Calculated properties

aqueous equilibrium [Cd(C6H5O7)(H2O)5]⁻ ⇌ [Cd(C6H5O7)(OH)(H2O)2]²⁻ + 2 H2O + H⁺, ligand, in any protonation state: citrate
functional: r2SCAN-D4/SMD//B3LYP-D4 with 12 explicit outer waters
remark: the same calculation in ωB97M-V/SMD missed its lab check; the method's mean absolute error on like measurements is 2.6 log units
pKa value at 25 °C: 9.1

[Ta(C₂H₃O₂)₂(OH)₃](aq) + H₂O ⇌ [TaO(C₂H₃O₂)₂(OH)₂(H₂O)]⁻(aq) + H⁺(aq), ligand, in any protonation state: acetate
functional: r2SCAN-D4/SMD//B3LYP-D4 with no outer waters and a literature proton hydration energy
remark: the same calculation in ωB97M-V/SMD missed its lab check; the method's mean absolute error on like measurements is 4.0 log units
pKa value at 25 °C: 4.6

acid ionization of [Co(C₃H₄N₂)(H₂O)₅]³⁺ in water to H⁺ and the conjugate base [Co(C₃H₄N₂)(OH)(H₂O)₄]²⁺, ligand, in any protonation state: imidazole
functional: ωB97M-V/SMD//B3LYP-D4 with 12 explicit outer waters plus a DLPNO-CCSD(T) correction found without them
remark: the same calculation in ωB97M-V/SMD missed its lab check; the method's mean absolute error on like measurements is 1.9 log units; a species may have a lower form
pKa value at 25 °C: 2.5

dissociation of aqueous [Zr(C₄H₃O₆)(OH)(H₂O)₃] into H⁺ and [Zr(C₄H₃O₆)(OH)₂(H₂O)₂]⁻, ligand, in any protonation state: L-tartrate
functional: ωB97M-V/SMD//B3LYP-D4 with no outer waters and a literature proton hydration energy
remark: this method missed its lab check; the method's mean absolute error on like measurements is 4.1 log units
pKa value at 25 °C: 5.7
standard-state reaction Gibbs free energy (25 °C): 32.4 kJ/mol

reaction [Mg(C₄H₅O₆)(H₂O)₅]⁺(aq) ⇌ [Mg(C₄H₄O₆)(H₂O)₅](aq) + H⁺(aq), ligand, in any protonation state: L-tartrate
functional: ωB97M-V/SMD//B3LYP-D4 with 12 explicit outer waters
remark: this method missed its lab check; the method's mean absolute error on like measurements is 1.6 log units
pKa value at 25 °C: -0.9
standard-state reaction Gibbs free energy (25 °C): -5.1 kJ/mol

dissociation equilibrium [Sc(C₂H₇O₇P₂)(H₂O)₆]²⁺ ⇄ H⁺ + [Sc(C₂H₆O₇P₂)(H₂O)₅]⁺ + H₂O in aqueous medium, ligand, in any protonation state: 1-hydroxyethane-1,1-diphosphonate
functional: r2SCAN-D4/SMD//B3LYP-D4 with no outer waters and a literature proton hydration energy
remark: the same calculation in ωB97M-V/SMD missed its lab check; the method's mean absolute error on like measurements is 4.0 log units
pKa value at 25 °C: -5.4

the aqueous equilibrium [Ce(HO2)2(H2O)5]²⁺ ⇌ [Ce(HO2)(O2)(H2O)5]⁺ + H⁺, ligand, in any protonation state: peroxide
functional: r2SCAN-D4/SMD//B3LYP-D4 with no outer waters and a literature proton hydration energy
remark: the same calculation in ωB97M-V/SMD missed its lab check; the method's mean absolute error on like measurements is 4.0 log units
pKa value at 25 °C: -2.5

reaction [Pb(CH₂N₅)(H₂O)₄]⁺(aq) ⇌ [Pb(CH₂N₅)(OH)(H₂O)₃](aq) + H⁺(aq), ligand, in any protonation state: 5-aminotetrazolate
functional: ωB97M-V/SMD//B3LYP-D4 with no outer waters and a literature proton hydration energy
remark: this method missed its lab check; the method's mean absolute error on like measurements is 4.1 log units
pKa value at 25 °C: 7.8
standard-state reaction Gibbs free energy (25 °C): 44.7 kJ/mol

the aqueous equilibrium [Mg(C2H6O7P2)(H2O)4] ⇌ [Mg(C2H5O7P2)(H2O)4]⁻ + H⁺, ligand, in any protonation state: 1-hydroxyethane-1,1-diphosphonate
functional: r2SCAN-D4/SMD//B3LYP-D4 with no outer waters and a literature proton hydration energy
remark: the same calculation in ωB97M-V/SMD missed its lab check; the method's mean absolute error on like measurements is 4.0 log units
pKa value at 25 °C: 6.1

acid dissociation [Co(C₄H₅O₆)(H₂O)₄]²⁺ ⇌ [Co(C₄H₄O₆)(H₂O)₄]⁺ + H⁺ in water, ligand, in any protonation state: L-tartrate
functional: ωB97M-V/SMD//B3LYP-D4 with 12 explicit outer waters
remark: this method missed its lab check; the method's mean absolute error on like measurements is 1.6 log units
pKa value at 25 °C: 1.3
standard-state reaction Gibbs free energy (25 °C): 7.6 kJ/mol

reaction [Sn(C₂H₃O₂)(H₂O)₃]⁺(aq) ⇌ [Sn(C₂H₃O₂)(OH)(H₂O)₂](aq) + H⁺(aq), ligand, in any protonation state: acetate
functional: PBE0-D3(BJ)/SMD//B3LYP-D4 with 12 explicit outer waters
remark: the same calculation in ωB97M-V/SMD missed its lab check; the method's mean absolute error on like measurements is 2.2 log units
pKa value at 25 °C: 3.3